Simulation summary

W3MoTe2Se6 (space group P-6m2); r2SCAN+rVV10; maximum phonon wavenumber: 305 cm⁻¹; mean vibrational frequency: 181 cm⁻¹; TD derived from the average phonon frequency: 348 K; widest phononic band gap: 0 cm⁻¹; phonon zero-point energy EZP: 33.7 meV atom⁻¹; mass-specific isochoric heat capacity at 298 K: 0.202 kJ/(kg K)
YIn(BO3)2 (space group R-3); r2SCAN; square root of the c-axis mean-square displacement (MSD) of O at 298 K: 0.097 Å; square root of the mean-square displacement (MSD) of O along an axis normal to c at 298 K: 0.078 Å
Zn2FeWO6 (space group P1); r2SCAN+U and HSE06 (remark: signs depend on the cell's orientation); piezoelectric tensor component e11: -0.43 C m⁻²; piezoelectric tensor component e12: 0.43 C m⁻²; piezoelectric tensor component e13: 0.06 C m⁻²; piezoelectric tensor component e14: -0.22 C m⁻²; piezoelectric tensor component e15: 0.64 C m⁻²; piezoelectric tensor component e16: 0.08 C m⁻²
rubidium tetrafluoroaluminate (space group P4/mmm); r2SCAN; highest polar LO phonon frequency: 773 cm⁻¹
As2O5 (space group P212121), holes; r2SCAN + spin-orbit coupling (remark: The holes are so heavy that they may hop rather than move in bands, which the calculation assumes); thermopower at 600 K for a doping level of 1e+18 cm⁻³: 800 μV/K; thermopower at 600 K for a doping level of 1e+19 cm⁻³: 602 μV/K; thermopower at 600 K for a doping level of 1e+20 cm⁻³: 403 μV/K; thermopower at 600 K for a doping level of 1e+21 cm⁻³: 203 μV/K
Ba3Y(BO3)3 (space group R-3), T/K = 300; r2SCAN; lattice contribution to the thermal conductivity along a within one grain of size 100 nm: 1.3 W m⁻¹ K⁻¹; single-grain lattice thermal conductivity κl (b axis, 100 nm grain): 1.3 W m⁻¹ K⁻¹; c-axis κph within one 100 nm crystallite: 1.5 W m⁻¹ K⁻¹
AgGeSbO5 (space group C2/c), holes; r2SCAN + spin-orbit coupling (remark: The undoped crystal's own electrons and holes change the coefficient by 10 μV/K or more up to 10¹⁸ per cm³ at 600 K and up to 10²⁰ at 900 K, and the second set's often at heavier doping and lower temperature too. Those values, of which some even have their sign reversed, hang on the gap, and on giving electrons and holes the same relaxation time. r2SCAN usually makes a gap too narrow. HSE06 gives these bands a gap of 2.05 eV; The holes are so heavy that they may hop rather than move in bands, which the calculation assumes); maximum power factor per unit relaxation time (PF/τ) at 300 K: 10 ×10¹⁰ W/(m K² s); maximum power factor per unit relaxation time (PF/τ) at 600 K: 13 ×10¹⁰ W/(m K² s); maximum power factor per unit relaxation time (PF/τ) at 900 K: 13 ×10¹⁰ W/(m K² s)
Ba2Ta2TeO10 (space group Pbca), T/K = 600; r2SCAN; frequency ω at which the normalized cumulative κL of 100 nm grains reaches 50%: 48 cm⁻¹; frequency ω at which the normalized cumulative κL of 100 nm grains reaches 90%: 307 cm⁻¹
Dy4Rh7Ge6 (space group Im-3m); r2SCAN (remark: without LO-TO splitting); highest optical phonon frequency at Γ: 254 cm⁻¹
Ba2MgP2 (space group Cmc21); r2SCAN+rVV10; cell volume per atom: 30 A^3/atom
CaMg3(CO3)4 (space group R32), at 600 K; r2SCAN; 50% thermal conductivity accumulation frequency: 114 cm⁻¹; 90% thermal conductivity accumulation frequency: 317 cm⁻¹
monoclinic zirconium(IV) oxide, T/K = 300; r2SCAN; frequency ω at which the normalized cumulative κL of 100 nm grains reaches 50%: 121 cm⁻¹; frequency ω at which the normalized cumulative κL of 100 nm grains reaches 90%: 352 cm⁻¹
ordered CdTe0.25Se0.25S0.5 (space group I-42m), holes; r2SCAN + spin-orbit coupling (remark: The undoped crystal's own electrons and holes change the coefficient by 10 μV/K or more up to 10¹⁸ per cm³ at 900 K, and the second set's often at heavier doping and lower temperature too. Those values hang on the gap, and on giving electrons and holes the same relaxation time. r2SCAN usually makes a gap too narrow. HSE06 gives these bands a gap of 1.44 eV); peak τ-scaled power factor σS²/τ at 300 K under the constraint abs(S) ≥ 100 μV K⁻¹: 7.2 ×10¹⁰ W/(m K² s)
Sr(ClO4)2·4H2O (space group P-1), holes; HSE06 + spin-orbit coupling (remark: The holes are so heavy that they may hop rather than move in bands, which the calculation assumes); thermopower at 900 K for a doping level of 1e+18 cm⁻³: 899 μV/K; thermopower at 900 K for a doping level of 1e+19 cm⁻³: 701 μV/K; thermopower at 900 K for a doping level of 1e+20 cm⁻³: 502 μV/K; thermopower at 900 K for a doping level of 1e+21 cm⁻³: 305 μV/K
CuNb3O8 (space group P21/c); r2SCAN; rms vibrational amplitude of Cu in the a direction at 298 K: 0.124 Å; rms displacement u_rms of Cu along [010] at T = 298 K: 0.097 Å; square root of the c-axis mean-square displacement (MSD) of Cu at 298 K: 0.111 Å; rms vibrational amplitude of Nb in the a direction at 298 K: 0.070 Å; rms displacement u_rms of Nb along [010] at T = 298 K: 0.068 Å; square root of the c-axis mean-square displacement (MSD) of Nb at 298 K: 0.070 Å
ordered LiTa0.5Nb0.5O3 (space group P4mm), electrons; HSE06 + spin-orbit coupling; thermopower at 900 K for a doping level of 1e+18 cm⁻³: -652 μV/K; thermopower at 900 K for a doping level of 1e+19 cm⁻³: -454 μV/K; thermopower at 900 K for a doping level of 1e+20 cm⁻³: -256 μV/K; thermopower at 900 K for a doping level of 1e+21 cm⁻³: -74 μV/K
Bi10Mo3O24 (space group C2), holes; r2SCAN + spin-orbit coupling (remark: The holes are so heavy that they may hop rather than move in bands, which the calculation assumes); thermopower at 600 K for a doping level of 1e+18 cm⁻³: 787 μV/K; thermopower at 600 K for a doping level of 1e+19 cm⁻³: 588 μV/K; thermopower at 600 K for a doping level of 1e+20 cm⁻³: 390 μV/K; thermopower at 600 K for a doping level of 1e+21 cm⁻³: 194 μV/K
double perovskite Sr2FeSbO6 (space group P21/c), T/K = 300; r2SCAN+U; lattice contribution to the thermal conductivity parallel to a: 2.9 W m⁻¹ K⁻¹; b-axis lattice thermal conductivity: 3.2 W m⁻¹ K⁻¹; lattice thermal conductivity along the c axis: 2.8 W m⁻¹ K⁻¹
ScIn3S6 (space group R3), holes; r2SCAN + spin-orbit coupling; maximum power factor per unit relaxation time (PF/τ) at 300 K: 17 ×10¹⁰ W/(m K² s); maximum power factor per unit relaxation time (PF/τ) at 600 K: 39 ×10¹⁰ W/(m K² s); maximum power factor per unit relaxation time (PF/τ) at 900 K: 49 ×10¹⁰ W/(m K² s)
NiAs-type aluminum monophosphide; r2SCAN; phonon free energy Fph(50 K): 48 meV atom⁻¹; phonon free energy Fph(100 K): 46 meV atom⁻¹; phonon free energy Fph(200 K): 36 meV atom⁻¹; phonon free energy Fph(298 K): 17 meV atom⁻¹; phonon free energy Fph(600 K): -83 meV atom⁻¹; phonon free energy Fph(1000 K): -273 meV atom⁻¹
BaAu2S2 (space group I41/amd); r2SCAN + spin-orbit coupling; intrinsic thermopower at 900 K with a scattering rate proportional to the density of states: -865 μV/K
Nb5Sb4 (space group I4/m); r2SCAN; Drude plasma energy: 2.8 eV; RMS Fermi speed: 0.35 ×10⁶ m/s; total density of states at EF (spin up + spin down): 0.51 per eV per atom; λep: 0.37; transport e-ph coupling strength (λtr): 0.37; phonon energy at which the cumulative transport electron-phonon coupling reaches half its total: 16 meV
CsAu(NH3) (space group C2/c); r2SCAN + spin-orbit coupling (remark: The undoped crystal's own electrons and holes change the coefficient by 10 μV/K or more up to 10¹⁸ per cm³ at 900 K, and the second set's often at heavier doping and lower temperature too. Those values hang on the gap, and on giving electrons and holes the same relaxation time. r2SCAN usually makes a gap too narrow. HSE06 gives these bands a gap of 1.08 eV); intrinsic carrier concentration at 600 K: 4.6e+15 cm^-3; intrinsic carrier concentration at 900 K: 2.5e+17 cm^-3
Sn2GeF6 (space group P-1), electrons; r2SCAN + spin-orbit coupling; thermopower at 300 K for a doping level of 1e+18 cm⁻³: -528 μV/K; thermopower at 300 K for a doping level of 1e+19 cm⁻³: -332 μV/K; thermopower at 300 K for a doping level of 1e+20 cm⁻³: -152 μV/K; thermopower at 300 K for a doping level of 1e+21 cm⁻³: -50 μV/K
CuMg14ZnO16 (space group P4/mmm); r2SCAN and HSE06; clamped-ion dielectric permittivity ε(∞): 3.22; phonon contribution to the static permittivity: 7.35; refractive index: 1.79; Δn: 0.034; sub-gap reflectivity R: 0.081; clamped-ion polarisability: 30.3 Å³ per formula unit
ordered Zr0.125Ti0.875N (space group Fm-3m); r2SCAN; λep: 0.81; Σλ_ν/λ for the three lowest phonon branches (ν = 1–3): 16 %; superconducting transition temperature: 13 K; anisotropic Tc: 14 K; McMillan Tc: 14 K; Tc^AD: 15 K
CsMgH3 (space group R-3m); r2SCAN; calculated bandgap energy: 3.3 eV
C3H5N9 (space group P-1); r2SCAN+rVV10; phonon free energy Fph(50 K): 194 meV atom⁻¹; phonon free energy Fph(100 K): 193 meV atom⁻¹; phonon free energy Fph(200 K): 187 meV atom⁻¹; phonon free energy Fph(298 K): 178 meV atom⁻¹; phonon free energy Fph(600 K): 132 meV atom⁻¹; phonon free energy Fph(1000 K): 32 meV atom⁻¹
YInTeO6 (space group P-31c); HSE06; clamped-ion dielectric permittivity ε(∞): 3.54; refractive index: 1.88; Δn: 0.103; sub-gap reflectivity R: 0.094; clamped-ion polarisability: 13.0 Å³ per formula unit
CsPrS2 (space group R-3m); r2SCAN+rVV10; Cs root mean square displacement (1D RMSD) at 0 K: 0.047 Å; Pr root mean square displacement (1D RMSD) at 0 K: 0.037 Å; S root mean square displacement (1D RMSD) at 0 K: 0.054 Å
Nb2CAs MAX phase; r2SCAN; SC transition temperature (mu star = 0.10): 2.0 K; SC transition temperature (mu star = 0.16): 0.43 K
SrZnAsF (space group P4/nmm); HSE06 + spin-orbit coupling; intrinsic a-axis conductivity per unit relaxation time (σa/τ) at T = 900 K: 0.0019 ×10¹⁸ per Ω m s; ratio of c-axis electrical conductivity to relaxation time at 900 K without doping: 6.4e-05 ×10¹⁸ per Ω m s